* bare Cu(111), surface Cu atom (bonded to 9 Cu, and to N of the adsorbate; 0.2 Å above the adsorbate-free surface's top heavy atom; one of 2 alike) beside the adsorbed product of the step SiH3(NiPr2) → SiH3* + NiPr2*, coverage 1.14 per nm²: r²SCAN+rVV10 (remark: the product may have lower forms) shortest Cu–Cu bond length 2.48 Å, longest Cu–Cu bond 2.62 Å, Cu–N bond length to the adsorbate 2.03 Å